| Compound | Space group | Functional | Electron band mass [m₀] |
|---|---|---|---|
| trigonal calcium zinc oxide (CaZn4O5) | P3m1, No. 156 | r2SCAN, without spin-orbit coupling, over all directions | 0.36 |
| β-PbO | Pbcm, No. 57 | r2SCAN, over all directions | 0.33 |
| AgCuGa2O4 | P-6m2 | r2SCAN, without spin-orbit coupling, over all directions | 0.49 |
| tetragonal barium zirconium oxide (Ba3Zr2O7) | I4/mmm, No. 139 | r2SCAN, without spin-orbit coupling, over all directions | 0.57 |
| rhombohedral Al1 As1 S1 Zn1 | R3m, No. 160 | r2SCAN, without spin-orbit coupling, over all directions | 0.21 |
| K3VSe4 | I-42m | r2SCAN, without spin-orbit coupling, over all directions | 2.96 |
| chalcopyrite CuAlTe2 | - | r2SCAN+rVV10 | 0.42 |
| orthorhombic strontium scandium oxide (SrSc2O4) | Cmcm, No. 63 | r2SCAN+rVV10 | 0.78 |